First-principles data

Within HSE06, the H<sub>i</sub> defect in zinc-blende gallium(III) phosphide (charge 0, spin 1/2, about C3v symmetry, nucleus: P with 4 Ga at 2.35 to 2.36 Å, 4.52 Å from the atom with the most spin, mean of 6 alike) (remark: this charge is never the stable one; the isotropic part lacks core polarization) is found to have a ³¹P isotropic hyperfine interaction a<sub>iso</sub> of 12.1 MHz and an axial hyperfine parameter b of phosphorus-31 (with A∥ = a + 2b) of 2.07 MHz.

Within DD-PBE0 on HSE06 geometries, P<sub>Si</sub>-P<sub>Si</sub> in α-quartz silicon dioxide (P3<sub>2</sub>21) (charge +1, spin 1/2, about C1 symmetry, nucleus: P with 4 O at 1.56 to 1.93 Å, part of the defect and with the most spin) (remark: this charge is never the stable one; the isotropic part lacks core polarization) is found to have a ³¹P isotropic hyperfine interaction a<sub>iso</sub> of 3772 MHz and an axial hyperfine parameter b of phosphorus-31 (with A∥ = a + 2b) of 166 MHz.

Within DD-PBE0 on HSE06 geometries, the Va<sub>P</sub> defect in cubic indium(III) phosphide (F-43m) (charge +2, spin 1/2, about C3v symmetry, nucleus: P with 4 In at 2.51 to 2.59 Å, 2.51 Å from the atom with the most spin, mean of 6 alike) (remark: this charge is never the stable one; the isotropic part lacks core polarization) is found to have a ³¹P isotropic hyperfine interaction a<sub>iso</sub> of 6.09 MHz and an axial hyperfine parameter b of phosphorus-31 (with A∥ = a + 2b) of 4.95 MHz.